{"compound": "Si(100)-(2×1), with one F on each dimer atom", "system": "etch step (*Si)2(*SiF)SnF + HF(g) → (*Si)2SnF2 + *SiHF (HF breaking the Sn-Si dimer bond; Sn in place of the reacting Si atom), 1.18 nm² cell", "method": "HSE06-D3(BJ)//r2SCAN+rVV10", "remark": "not checked against measurements", "ΔE_ads prior to reaction (< 0 when bound) [eV]": -0.55}
{"compound": "homogeneous gas reaction in which MoH3Cl2 and SiH4 swap ligands to yield MoH4Cl and SiH3Cl", "method": "ωB97X-D3(BJ)", "S(products) − S(reactants) at 298 K and 1 bar [J/(mol K)]": 14.4, "reaction zero-point energy change ΔE_ZPE [kJ/mol]": 0.2}
{"compound": "Cl on O's site in amorphous Ga2O3", "system": "mean over sites", "method": "DD-PBE0", "remark": "a learned potential made the glass; not checked against measurements", "Fermi level, counted upwards from the conduction band minimum, at which the ion takes two electrons and parts into a neutral O vacancy and a distant ion (charge +1) [eV]": -0.92}
{"compound": "2H-MoSe2 (space group P63/mmc) with Zr replacing 4.17% of the Mo atoms (6.7×10²⁰ cm⁻³)", "system": "ordered uncharged dopants in a bulk layered crystal, r2SCAN+rVV10-optimized lattice of the undoped material, spin-orbit effects ignored", "method": "LAK on r2SCAN+rVV10 geometries", "remark": "not checked against measurements", "valence band edge shift due to doping (lowest split component) [eV]": -0.530, "Bloch spectral weight of the lowest level of the split VBM [%]": 12, "ΔE on doping of the 2nd-lowest split VBM level [eV]": 0.121, "VBM spectral weight (second split component from the bottom) [%]": 86}
{"compound": "a-GaZnO (Ga:Zn = 5:1)", "system": "O atom (of a hydroxyl; neighbours Ga at 1.85 Å (which has 4 O), Zn at 2.12 Å (4 O); H at 0.982 Å; 0.98 Å from the defect) at interstitial H (charge +1; as a hydroxyl; nearest metals Ga at 2.3 Å, Zn at 2.4 Å, Zn at 2.8 Å, Ga at 3.0 Å and Ga at 3.3 Å)", "method": "r2SCAN ΔSCF", "remark": "a learned potential made the glass; without the cell's charged background, about 0.2 eV higher per unit of positive charge", "E_B(O 1s) − ⟨E_B(O 1s, defect-free film)⟩ [eV]": 1.09}
{"compound": "cobalt disilicide", "space_group": "Fm-3m, #225", "system": "cleavage along a (111) plane decorated with H interstitials, fluorite lattice, H sheet at 2.05 per nm² = 1 per 4 2D primitive cells, neutral cell, interplanar spacing at the cut 1.53 Å, Si termination on both cleaved faces", "method": "r2SCAN+rVV10 on r2SCAN geometries", "remark": "not checked against measurements; the guest affects this cut only indirectly", "change in unrelaxed cleavage energy per H atom with respect to the pristine crystal [eV]": -0.13, "maximum traction under rigid separation (estimated at the r2SCAN peak-traction opening) [GPa]": 31.5, "relative change in maximum cleavage stress with respect to the pristine crystal, estimated at the separation where the r²SCAN traction peaks [%]": -1.1}
{"compound": "ZrSiO4", "space_group": "I41/amd", "system": "F on O's site next to interstitial H, charge +1, spin 1/2, about C1 symmetry, nucleus: O with 1 Si at 1.62 Å and 2 Zr at 2.13 to 2.27 Å, 2.27 Å from the atom with the most spin", "method": "HSE06 hybrid DFT", "remark": "this charge is never the stable one", "isotropic ¹⁷O HFCC [MHz]": 1.62, "¹⁷O anisotropic hfi parameter (A∥ − a)/2 [MHz]": -1.29, "¹⁷O nuclear quadrupole coupling e²Qq/h [MHz]": -2.98, "electric field gradient asymmetry parameter": 0.54, "N↑ − N↓ in the atom's Voronoi cell [electrons]": 0.016, "integrated p spin density inside the atomic PAW sphere [electrons]": 0.001}
{"compound": "interstitial O2 molecule in amorphous In-Ga-Zn oxide (In:Ga:Zn = 1:3:6)", "system": "average over sites adjacent to voids", "method": "r2SCAN meta-GGA", "remark": "a learned potential made the glass; not checked against measurements; only 4 of 8 sites gave a value; it may sooner change its charge at most sites; a lower hop is often missed; one hop doesn't show how mobile it is; the sites that gave a value needn't be typical", "lowest barrier for an elementary O2 migration step at charge 0 [eV]": 1.75}
{"compound": "gaseous Ru(SiHCl2)Cl3", "method": "ωB97M-V//ωB97X-D3(BJ)", "spin multiplicity of the ground state": 3}
{"compound": "bulk diffusion of Pd in fcc Cu", "method": "RPBE", "remark": "the same calculation in r2SCAN missed its lab check", "energy penalty for substitutional occupancy by Pd relative to its most stable state there [eV]": 0.00, "energy of the Pd–vacancy pair on the Cu lattice sites above the Pd ground-state configuration there [eV]": 0.98}
{"compound": "amorphous In-Ga-Zn oxide (In:Ga:Zn = 1:2:1)", "system": "O atom (neighbours Ga at 1.85 Å (which has 4 O), Ga at 2.08 Å (5 O), In at 2.12 Å (5 O); 2.16 Å from the defect) at an O vacancy (charge +2; the missing O was bonded to 1 In and 3 Ga; nearest metals In at 2.0 Å, Ga at 2.3 Å, Ga at 2.3 Å, Ga at 2.6 Å and Ga at 3.4 Å)", "method": "HSE06 ΔSCF on r2SCAN geometries", "remark": "not checked against measurements; a learned potential made the glass; includes a lasting rearrangement of the glass; without the cell's charged background, about 0.2 eV higher per unit of positive charge", "E_B(O 1s) − ⟨E_B(O 1s, defect-free film)⟩ [eV]": 0.48}
{"compound": "Si–N bond cleavage by aqueous NH2O⁻ in the silicon nitride cluster model SiF3-NHSiH3", "system": "3 additional explicit H₂O, etchant at 1 mol L⁻¹, associative reaction path", "method": "LC-ωPBE-D3(BJ)/SMD//B3LYP-D4", "remark": "this method missed its lab check", "G(TS2) − ΣG(isolated reactants) for the Si–O bond-forming step at 25 °C [kJ/mol]": -18.7}
{"compound": "silicon (amorphous, hydrogenated, 10 at.% H, cell formula H12Si108)", "system": "reaction Si-H + HBr → Si-Br + H2 of one molecule with one Si-H bond, single Si–H bond (1.49 Å) chosen for a low TS energy, attacked Si with neighbours H at 1.49, Si at 2.37, Si at 2.42, Si at 2.48 Å, leaving H with 1 Si neighbours", "method": "r2SCAN+rVV10", "remark": "a learned potential made the glass; the highest of 3 saddles; a higher saddle may lie on the way; the gap nearly closes, so one determinant may be unreliable", "calculated band gap E_g at Γ for the transition structure [eV]": 0.29}
{"compound": "clean Rh(111)", "system": "ordered monolayer of the alcohol C8H18O (R-OH → RO* + ½ H2, R = octyl), molecules packed at 5.36 per nm², 1 to a cell", "method": "rev-vdW-DF2", "number of gauche torsions along the tails, N_g [per cell]": 0, "mean count of surface attachment bonds [per molecule]": 2, "mean bonding distance between oxygen in the molecule and rhodium in the surface [Å]": 2.12}
{"compound": "clean Ta(110)", "system": "surface Ta atom (bonded to H and 10 Ta, and to C and Al of the adsorbate; 0.1 Å above the adsorbate-free surface's top heavy atom) beside reacted AlMe3 (split into C2H5Al (on Ta), H (on Ta) and CH3 (on Ta)), adsorbed at a surface density of 0.81 × 10¹⁴ per cm²", "method": "PBEsol ΔSCF on r2SCAN+rVV10 geometries", "remark": "its lab check passed, but had no case like this; other products may be lower", "Ta 4f7/2 core-level binding energy relative to E_F (calibrated against one experimental peak) [eV]": 22.21, "ΔE_B(Ta 4f7/2) relative to the substrate line [eV]": 0.65}
{"compound": "indium monophosphide", "space_group": "F-43m, #216", "system": "ordered alloy with Sn substituting for 1 of 8 In atoms, F-43m In7SnP8 cell, zero net charge, (111)[11-2] shear deformation with all other strains free to relax", "method": "r2SCAN meta-GGA", "Cauchy shear stress τ under 1.4% shear deformation [GPa]": 0.26, "Cauchy shear stress τ under 3.5% shear deformation [GPa]": 0.59, "Cauchy shear stress τ under 7% shear deformation [GPa]": 1.01, "Cauchy shear stress τ under 10.5% shear deformation [GPa]": 1.38, "Cauchy shear stress τ under 14% shear deformation [GPa]": 1.76, "Cauchy shear stress τ under 17.5% shear deformation [GPa]": 2.14}
{"compound": "3C-carborundum", "space_group": "F-43m, #216", "system": "substitutional O impurity at the C site neighboring a substitutional P impurity at the Si site, 3C polytype, charge +1, C3v symmetry, atom: the defect's P, with 3 C as neighbours", "method": "r2SCAN meta-GGA", "largest principal self-force constant with all other atoms frozen [eV/Å²]": 23.0, "on-site IFC (intermediate axis, other atoms fixed) [eV/Å²]": 22.4, "on-site IFC (softest axis, other atoms fixed) [eV/Å²]": 15.2}
{"compound": "α-aluminum(III) oxide", "space_group": "R-3c, #167", "system": "Ta interstitial, net magnetization 2 μB (q = -1), 1 μB (q = -2), metastable geometry for q = -1", "method": "DD-r2SCAN", "remark": "one charge is never the lowest (negative U)", "transition level ε(1-/2-) measured from the VBM [eV]": 7.22, "transition level ε(1-/2-) measured down from the CBM [eV]": 2.93}
{"compound": "amorphous In-Ga oxide (In:Ga = 1:5)", "system": "In atom (bonded to 5 O; 3.88 Å from the defect) at an O vacancy (charge +2; the missing O was bonded to 1 In and 2 Ga; nearest metals Ga at 1.9 Å, In at 2.2 Å, Ga at 2.3 Å, Ga at 3.2 Å and Ga at 3.3 Å)", "method": "r2SCAN meta-GGA", "remark": "not checked against measurements; a learned potential made the glass; without the cell's charged background, about 0.2 eV higher per unit of positive charge; with the core hole its sign may differ", "initial-state In 1s binding energy relative to the average for indium in the defect-free film [eV]": 0.64, "In 1s BE shift (initial state only, same atom, defective minus pristine) [eV]": 0.08}
{"compound": "bare, unpassivated (10-10) AlN", "system": "surface Al atom (bonded to 3 N, and to Ru of the adsorbate; 0.2 Å below the adsorbate-free surface's top heavy atom; one of 2 alike) beside adsorbed RuCp2 (with a ligand detached from its metal), adsorbed at a surface density of 1.08 × 10¹⁴ per cm²", "method": "r2SCAN on r2SCAN+rVV10 geometries", "remark": "partly dissociated, with a bond stretched by over 18%", "atoms-in-molecules (AIM) charge on Al in the ground state [e]": 2.37, "final-state partial charge on Al from Bader analysis, including the charge of the core hole [e]": 2.48}
{"compound": "4H-SiC:O (P63mc, [O] = 1.3×10²¹ cm⁻³, 2.78% of Si sites)", "system": "dopants neutral and periodically repeated, site with 4 C nearest neighbours (hexagonal), cell held at the undoped r2SCAN lattice, Wyckoff site symmetry m, SOC off", "method": "r2SCAN meta-GGA", "remark": "not checked against measurements; another form is close in energy, and other methods may prefer it", "spin magnetic moment per dopant atom [μ_B]": 2, "local magnetization on O [μ_B]": 0.14, "moment carried by the atoms neighbouring oxygen [μ_B]": 0.80}
{"compound": "Zr2Al2O7 (amorphous)", "system": "one H2 molecule, site of lowest insertion energy in one supercell, nearest atom of the unperturbed glass 2.38 Å from its center, tightest contact H–O 2.11 Å, thermal motion neglected", "method": "r2SCAN+rVV10", "remark": "a learned potential made the glass; for the intact gas, which may also react with the glass", "total Bader charge of the molecule [e]": -0.02, "molecular bond length [Å]": 0.752, "max. atomic displ. (host atoms) [Å]": 0.07, "glass strain energy [eV]": 0.04}
{"compound": "ditantalum carbide", "space_group": "P-3m1, #164", "system": "vacancy-mediated Ga diffusion, Ta sublattice, paired with V_Ta, rich limits at the elemental references or the onset of spontaneous vacancy formation, other compounds not considered", "method": "RPBE on r2SCAN geometries", "remark": "the same calculation in r2SCAN missed its lab check; diffusion in real samples may be far faster", "Ta-rich activation energy for diffusion via equilibrium vacancies [eV]": 7.93, "C-rich activation energy for diffusion via equilibrium vacancies [eV]": 6.94}
{"compound": "SiH3SiH2SiH2 on the Ni-terminated (100) surface of δ-Ni2Si (axes b < a < c) bearing 5.7 CO species per nm²", "system": "in-plane cell area 1.05 nm²", "method": "RPBE//rev-vdW-DF2", "remark": "the same calculation in rev-vdW-DF2 missed its lab check on clean surfaces; the layer rearranges into a higher form than its reference, and a lower one may exist", "energy of formation from SiH4(g) and H2(g) [eV]": -0.13}
{"compound": "magnesium-doped ZnS, hexagonal BN-like polymorph with planarity enforced, 4.17% cation-site doping", "system": "fully relaxed Zn46Mg2S48 supercell, one special quasi-random structure", "method": "r2SCAN+rVV10", "cell volume per cation [Å3]": 39.15, "c/a ratio": 1.464}
{"compound": "In vacancy near the interface of pseudomorphic In0.5Ga0.5As on InP(001)", "system": "3.7 Å into the InP from interface 1, at a site bonded to 4 P, Fermi level at the VBM of In0.5Ga0.5As, against tetragonal In", "method": "HSE06 hybrid DFT", "remark": "one site in one model; a hybrid's energy for a metal is a doubtful reference; not checked against measurements", "formation energy of the -2 charge state [eV]": 4.96, "formation energy of the -3 charge state [eV]": 5.45}
{"compound": "aqueous cleavage of the Si-O bond of Si-OH at a corner of the cage Si4O6, whose other corners bear H (a cluster model of SiO2) by HF", "system": "3 additional explicit H₂O, etchant at 1 mol L⁻¹, associative reaction path", "method": "PBE0-D3(BJ)/SMD//B3LYP-D4", "remark": "this method missed its lab check", "ΔG(separated reactants → product complex) at 25 °C [kJ/mol]": 33.1}
{"compound": "tantalum disilicide", "space_group": "P6222, #180", "system": "vacancy-mediated Rh diffusion, on the Si sublattice, in a pair with one Si vacancy", "method": "PBEsol on r2SCAN geometries", "remark": "not checked against measurements; activation energies built on it missed their lab check", "energy barrier for migration parallel to [001] [eV]": 0.94, "upper-bound activation energy for migration in three dimensions [eV]": 1.28, "highest transition-state energy among the impurity hops, referenced to the ground-state impurity–vacancy complex [eV]": 0.80}
{"compound": "rutile SnO2", "space_group": "P42/mnm", "system": "Al on Sn's site next to In on Sn's site, in its lowest form at each charge", "method": "r2SCAN meta-GGA", "remark": "the supercell may bias an open shell's anisotropy; not checked against measurements", "strain derivative of the defect formation energy, dE_f/dε, for biaxial tension in the (001) plane, q = -1, E_F at the VBM [meV/%]": 18, "strain sensitivity of the charged-state formation energy at the VBM, q = -1, uniaxial tensile stress along [100], signed per unit tensile strain [meV/%]": 4}
{"compound": "SiH4* → SiH3* + H* on W-precovered, Si-terminated tetragonal WSi2(112) (18.5 W/nm²)", "system": "in-plane cell area 1.24 nm²", "method": "rev-vdW-DF2", "remark": "this method missed its lab check on clean surfaces' barriers; an adsorbed state may be short-lived; it may split as it lands; the surface itself rearranges; the layer rearranges into a higher form than its reference, and a lower one may exist; the layer is metastable; only an estimate, as no saddle converged", "forward activation barrier from the adsorbed reactant [eV]": 0.38}
{"compound": "t-phase ZrO2 (space group P42/nmc)", "system": "on a (011) polar-phase template at -2% epitaxial strain, each phase in its own minimum-energy orientation", "method": "GGA-PBEsol", "remark": "the same calculation in r2SCAN+rVV10 missed its lab check", "relative energy (polar Pca2_1 film = 0) [meV per formula unit]": 9.6}
{"compound": "h-boron nitride", "space_group": "P63/mmc, #194", "system": "substitutional O impurity at the N site neighboring a missing B atom, at the measured lattice, charge -1, spin 1/2, about C2v symmetry, nucleus: B with 3 N at 1.44 to 1.46 Å, 3.8 Å from the atom with the most spin, mean of 2 alike", "method": "HSE06 hybrid DFT", "remark": "in a test radical the isotropic part was over 25% off the all-electron value", "isotropic hyperfine parameter a for ¹¹B [MHz]": 5.19, "dipolar hyperfine coupling T of ¹¹B (A∥ = a_iso + 2T) [MHz]": 0.71}